Computed values

Crystal, Space group, System, lab value, Method, Remark, Result
KSn(C2O4)F, P21/c, -, -, r2SCAN+rVV10, -, "single-layer thickness (outermost atoms, center to center) 5.47 Å; single-layer strain on separation from the parent crystal 0.0 %; basal spacing of the crystal 7.12 Å; shortest interlayer contact 3.05 Å"
Cu2CdSnTe2S2, Fmm2, Sn vacancy (V(Sn)), -, r2SCAN+rVV10 with HSE06 band edges, -, no. of unpaired e⁻ (charge +2) 0.00; no. of unpaired e⁻ (charge +1) 1; no. of unpaired e⁻ (charge 0) 0.00; no. of unpaired e⁻ (charge -2) 0.00; no. of unpaired e⁻ (charge -3) 1
C22H20CuN4O6, P-1, "(110) surface plane, terminated by H (out of C2H) over 2 H (out of C2H3), C (out of CH2), H (out of OH2), OH (out of OH2), C, C, H, O, 2 H (out of CH2), C2H (out of C2H3), C2H, 2 C (out of C2H) and CN, from the bulk band edges", -, r2SCAN+rVV10, -, conduction band minimum below the vacuum level 3.5 eV
Ba3GeO5, I4/mcm, "O vacancy (V(O)), Wyckoff position 4c at (0, 0, 0), growth conditions giving the defect its lowest formation energy", -, r2SCAN with HSE06 band edges, "further charges may be stable; The perfect crystal gains by a distortion that a defect or a carrier set off in another calculation, so it is probably unstable at 0 K, and these numbers are for the undistorted form", defect formation energy at mid-gap 0.29 eV
cubic GeTe, Fm-3m, "(311) surface plane, terminated by a half-occupied layer of Ge over Te", -, r2SCAN+rVV10, -, vertical relaxation of surface germanium (negative towards the centre of the slab) -0.33 Å
Ni2AlO4, Fd-3m, -, -, DFT (r2SCAN), -, magnetic moment per atom 0.4 Bohr magnetons per atom
BaVO2(PO4), P21/c, "(10-2) surface plane, terminated by O over O, from the bulk band edges", -, DFT (r2SCAN), -, IP 7.2 eV
In(SeO3)(OH), P-1, self-trapped hole, -, DFT (r2SCAN), -, self-trapping energy 0.75 eV; E_t − E_v 1.92 eV; energy cost of the lattice distortion 1.17 eV; barrier height for site-to-site hopping 0.36 eV
MgNi2O4, I41/a, "(101) surface plane, terminated by a half-occupied layer of Ni over Mg", -, DFT (r2SCAN), -, isotropic part of the surface stress tensor (positive for tension) -0.3 N/m
Hf5N2, C2/c, "(331) surface plane, terminated by Hf5N2 over Hf5N2", -, DFT (r2SCAN), -, E_vac − E_F 3.3 eV
Zr5Ge1.5Sb1.5, P63/mcm, random alloy, -, DFT (r2SCAN), -, cell volume per atom 21 Å³/atom
LiZn(SO4)F, Pnma, "(100) surface plane, terminated by O over ZnSO2, from the bulk band edges", -, DFT (r2SCAN), -, IP 8.4 eV
YAlGe, Cmcm, "(130) surface plane, terminated by Ge over Y", -, DFT (r2SCAN), -, isotropic part of the surface stress tensor (positive for tension) 1.6 N/m
Tb3Ru2Ge3, Cmcm, "(001) surface, ending in TbGe over Tb and, on the other side, ending in Tb over Ru", -, DFT (r2SCAN), -, averaged surface energy E_surf 1.34 J/m²; average tensile surface stress (τ_11 + τ_22)/2 1.1 N/m
AgCd2AlTe4, I-42m, "(101) surface, ending in half a plane of Ag over Te, from the bulk band edges", -, hybrid DFT (HSE06), -, IP 5.7 eV
ZnO, -, Li on the Zn site (Li(Zn)), "ZnO (P63mc): defect level above the valence band = 0.15 eV (for Li, acceptor, shallow state, EPR)", PBE0, a level of Li_Zn(0) may be missing; Li_Zn probably holds its hole too weakly here, (-/0) CTL above the VBM 0.50 eV
Mg0.625V0.375S, Fm-3m, random-alloy phase, -, DFT (r2SCAN), -, average Mg–S nearest-neighbor distance 2.59 Å; average V–S nearest-neighbor distance 2.56 Å
Ga3AlP4, P-43m, "(110) surface plane, terminated by GaAlP2 over Ga2P2, from the bulk band edges", -, hybrid DFT (HSE06), -, conduction band minimum below the vacuum level 3.6 eV
C15 EuRh2, -, "(311) surface plane, terminated by Rh over Eu", -, DFT (r2SCAN), -, E_vac − E_F 3.6 eV
BaMgF4, Cmcm, "(001) surface plane, terminated by a half-occupied layer of F over BaMgF", -, DFT (r2SCAN), -, energy of occupied surface states above the valence band maximum 0.61 eV; energy separation of unfilled surface states below the conduction-band bottom 0.74 eV; isotropic part of the surface stress tensor (positive for tension) 1.2 N/m
MgBe2Te3, Cc, Mg self-interstitial (Mg(i)), -, hybrid DFT (HSE06), -, (+/2+) CTL above the VBM 1.98 eV; (+/2+) CTL below the CBM 0.77 eV
Ir5ZnIn2B2, P4/mbm, -, -, DFT (r2SCAN), -, first-neighbor distance r(Ir–B) 2.17 Å; first-neighbor distance r(Ir–Zn) 2.63 Å; first-neighbor distance r(In–B) 2.65 Å
LaPS4, I41/acd, "N on the S site (N(S)), 32g (0.07, 0.0, 0.84)", -, r2SCAN+rVV10 with HSE06 band edges, -, free-to-bound emission linewidth at 300 K (electron capture in charge state 0) 0.50 eV
c-In2O3, -, Ga on the In site adjacent to Ti on the In site (Ga(In)–Ti(In)), -, PBE0, -, "binding energy (Ga(In) (q = +1) + Ti(In) (q = +1) -> (Ga(In)–Ti(In)) (q = +2), energy cost of separating the pair) 0.14 eV; binding energy (Ga(In) (q = 0) + Ti(In) (q = +1) -> (Ga(In)–Ti(In)) (q = +1), energy cost of separating the pair) 0.01 eV"